We ran HSE06 on r2SCAN+rVV10 geometries on a 3-layer stack of MoS2 in AbA CaC AcA stacking (sites lettered from the bottom, anions in capitals) (remark: not checked against measurements) and found that its average electrostatic potential at the atoms of layer 2 relative to those of layer 1 (layers numbered from the bottom) is 55.9 mV and its average electrostatic potential at the atoms of layer 3 relative to those of layer 2 (layers numbered from the bottom) is -6.4 mV. When a 4-layer stack of InSe in AbbA CaaC AbbA BaaB stacking (stacking sequence read from the bottom up, capital letters denote anions) is calculated with rev-vdW-DF2 with spin-orbit coupling (remark: not checked against measurements), the average electrostatic potential at the atoms of layer 2 relative to those of layer 1 (layers numbered from the bottom) is 31.7 mV, the average electrostatic potential at the atoms of layer 3 relative to those of layer 2 (layers numbered from the bottom) is -13.3 mV and the average electrostatic potential at the atoms of layer 4 relative to those of layer 3 (layers numbered from the bottom) is -20.8 mV. We ran LDA on a 6-monolayer-thick WSe2 film with AbA/BcB/CaC/AbA/BcB/CaC stacking order (stacking sequence read from the bottom up, capital letters denote anions) (remark: not checked against measurements) and found that its average electrostatic potential at the atoms of layer 2 relative to those of layer 1 (layers numbered from the bottom) is -52.4 mV, its average electrostatic potential at the atoms of layer 3 relative to those of layer 2 (layers numbered from the bottom) is -65.9 mV, its average electrostatic potential at the atoms of layer 4 relative to those of layer 3 (layers numbered from the bottom) is -65.4 mV, its average electrostatic potential at the atoms of layer 5 relative to those of layer 4 (layers numbered from the bottom) is -65.5 mV and its average electrostatic potential at the atoms of layer 6 relative to those of layer 5 (layers numbered from the bottom) is -78.3 mV. We ran r2SCAN+rVV10 on a 4-layer stack of BN in Ab Bc Cb Bc stacking (stacking sequence read from the bottom up, capital letters denote anions) (remark: not checked against measurements) and found that its average electrostatic potential at the atoms of layer 2 relative to those of layer 1 (layers numbered from the bottom) is 142.1 mV, its electron transfer into layer 2 from the underlying layer 1 is -3.29 ×10¹² cm⁻², its average electrostatic potential at the atoms of layer 3 relative to those of layer 2 (layers numbered from the bottom) is 3.5 mV, its electron transfer into layer 3 from the underlying layer 2 is 0.00 ×10¹² cm⁻², its average electrostatic potential at the atoms of layer 4 relative to those of layer 3 (layers numbered from the bottom) is -25.8 mV and its electron transfer into layer 4 from the underlying layer 3 is 0.17 ×10¹² cm⁻². We ran optB86b-vdW on a 5-layer stack of WS2 in AbA CaC BcB CaC AbA stacking (stacking sequence read from the bottom up, capital letters denote anions) (remark: not checked against measurements) and found that its average electrostatic potential at the atoms of layer 2 relative to those of layer 1 (layers numbered from the bottom) is 64.2 mV, its average electrostatic potential at the atoms of layer 3 relative to those of layer 2 (layers numbered from the bottom) is 57.2 mV, its average electrostatic potential at the atoms of layer 4 relative to those of layer 3 (layers numbered from the bottom) is -57.2 mV and its average electrostatic potential at the atoms of layer 5 relative to those of layer 4 (layers numbered from the bottom) is -64.2 mV. We ran HSE06 on r2SCAN+rVV10 geometries on a stack of α-In2Se3-type In2S3 (fourfold side up), α-In2Se3-type In2S3 (fourfold side up) and α-In2Se3-type In2S3 (fourfold side down) (bottom to top) in AcBbA BaCcB CaAbC stacking (stacking sequence read from the bottom up, capital letters denote anions) (remark: not checked against measurements; rough, as the gap is nearly or fully closed) and found that its average electrostatic potential at the atoms of layer 2 relative to those of layer 1 (layers numbered from the bottom) is 1720.9 mV and its average electrostatic potential at the atoms of layer 3 relative to those of layer 2 (layers numbered from the bottom) is 36.6 mV. When a 4-layer stack of H-MoTe2 in AbA CaC AbA BcB stacking (stacking sequence read from the bottom up, capital letters denote anions) is calculated with rev-vdW-DF2 (remark: not checked against measurements), the average electrostatic potential at the atoms of layer 2 relative to those of layer 1 (layers numbered from the bottom) is 62.7 mV, the average electrostatic potential at the atoms of layer 3 relative to those of layer 2 (layers numbered from the bottom) is -55.4 mV and the average electrostatic potential at the atoms of layer 4 relative to those of layer 3 (layers numbered from the bottom) is -65.6 mV. When a 3-layer stack of GaS in AbbA BccB CbbC stacking (stacking sequence read from the bottom up, capital letters denote anions) is calculated with LDA (remark: not checked against measurements), the average electrostatic potential at the atoms of layer 2 relative to those of layer 1 (layers numbered from the bottom) is -18.3 mV and the average electrostatic potential at the atoms of layer 3 relative to those of layer 2 (layers numbered from the bottom) is -5.3 mV. We ran LDA on 3-layer MoSe2 with AbA CaC AcA stacking (stacking sequence read from the bottom up, capital letters denote anions) (remark: not checked against measurements) and found that its average electrostatic potential at the atoms of layer 2 relative to those of layer 1 (layers numbered from the bottom) is 78.6 mV and its average electrostatic potential at the atoms of layer 3 relative to those of layer 2 (layers numbered from the bottom) is -12.7 mV. We ran rev-vdW-DF2 on a 3-layer stack of WSi2N4 in AbBcBbA BcCaCcB CaAbAaC stacking (stacking sequence read from the bottom up, capital letters denote anions) (remark: not checked against measurements) and found that its average electrostatic potential at the atoms of layer 2 relative to those of layer 1 (layers numbered from the bottom) is 140.5 mV and its average electrostatic potential at the atoms of layer 3 relative to those of layer 2 (layers numbered from the bottom) is 135.6 mV. When a stack of α-In2Se3 (fourfold side down), α-In2Se3 (fourfold side down) and α-In2Se3 (fourfold side up) (bottom to top) in AbBcA CbBaC AcBbA stacking (stacking sequence read from the bottom up, capital letters denote anions) is calculated with LDA (remark: not checked against measurements; rough, as the gap is nearly or fully closed), the average electrostatic potential at the atoms of layer 2 relative to those of layer 1 (layers numbered from the bottom) is -911.5 mV and the average electrostatic potential at the atoms of layer 3 relative to those of layer 2 (layers numbered from the bottom) is 92.9 mV. When a 3-layer stack of MoSi2N4 in AbBcBbA BcCaCcB AbBcBbA stacking (stacking sequence read from the bottom up, capital letters denote anions) is calculated with optB86b-vdW (remark: not checked against measurements), the average electrostatic potential at the atoms of layer 2 relative to those of layer 1 (layers numbered from the bottom) is 135.0 mV and the average electrostatic potential at the atoms of layer 3 relative to those of layer 2 (layers numbered from the bottom) is -135.0 mV.